Computed values

Within r²SCAN, LaMo₂Si₂C (P4/mmm, no. 123) (uniaxially strained by +2.4% along [110], zero transverse strain) is found to have a lowest zone-centre optic mode frequency (negative when imaginary) of 112.9 cm-1.
Within r²SCAN, Ag2Zn2AlGaTe6 (P1) (at 1.5 GPa) is found to have a lowest zone-centre optic mode frequency (negative when imaginary) of 30.99 cm-1.
In3N2P (P3m1) (+3% uniaxial strain along [11-20]) was studied in GGA-PBEsol, where its lowest zone-centre optic mode frequency (negative when imaginary) equals 33.82 cm-1.
Within SevenNet-l3i5 (machine-learned potential), ZrGeSb (P4/nmm, no. 129) (uniaxially strained by +2% along [001], zero transverse strain) is found to have a lowest zone-centre optic mode frequency (negative when imaginary) of 46.63 cm-1.
L21 YPd₂Sn was studied in GGA-PBEsol, where its lowest zone-centre optic mode frequency (negative when imaginary) equals 66.06 cm-1.
Within GGA-PBEsol, CuHg2AlTe4 (I-4) is found to have a lowest zone-centre optic mode frequency (negative when imaginary) of 28.81 cm-1 and a lattice thermal conductivity perpendicular to the c axis at room temperature of 1.827 W m-1 K-1.
WC-type NbN (P-6m2) (+2.4% shear strain between [11-20] and [0001]) was studied in GGA-PBEsol, where its lowest zone-centre optic mode frequency (negative when imaginary) equals 503.1 cm-1.
Within HSE, VTaNbC₃ (P3̄m1, no. 164) is found to have a lowest zone-centre optic mode frequency (negative when imaginary) of 71.02 cm-1.
BaMg4Sn2Si (P4/mmm) (on the lattice of BaMg4Ge2Si) was studied in HSE, where its lowest zone-centre optic mode frequency (negative when imaginary) equals 55.89 cm-1.
Within r²SCAN, Rb₂VI₃F (Immm, no. 71) is found to have a lowest zone-centre optic mode frequency (negative when imaginary) of 32.38 cm-1.
Y₆Cd₂AlIn₃ (I4mm, no. 107) was studied in PET-MAD-S 1.6 (machine-learned potential), where its lowest zone-centre optic mode frequency (negative when imaginary) equals 47.66 cm-1.
L12 MnNi3 (Pm-3m) (+2% uniaxial strain along [001], other dimensions held) was studied in GGA-PBEsol, where its lowest zone-centre optic mode frequency (negative when imaginary) equals 210.8 cm-1.
WVS3Se (P3m1) was studied in r2SCAN+D3(BJ), where its lowest zone-centre optic mode frequency (negative when imaginary) equals 30.63 cm-1.
Fr₆H₂BrCl₃ (Cm, no. 8) (-1.5% (100) biaxial strain) was studied in r²SCAN, where its lowest zone-centre optic mode frequency (negative when imaginary) equals 20.09 cm-1, its average high-frequency dielectric constant equals 2.642 and its n∞ (orientational average) equals 1.625.
Within GGA-PBEsol, AgLa₂Zn₃Al₄ (P4̄m2, no. 115) is found to have a lowest zone-centre optic mode frequency (negative when imaginary) of 67.33 cm-1, a phonon-limited in-plane resistivity ρab at room temperature of 17.18 μΩ cm, a phonon-limited resistivity along the c axis at room temperature of 24.39 μΩ cm, a λ of 0.302 and a mean free path of electrons at room temperature of 8.931 nm.
Within r²SCAN, Na₂GeTeO₆ (R3̄, no. 148) is found to have a lowest zone-centre optic mode frequency (negative when imaginary) of 92.20 cm-1.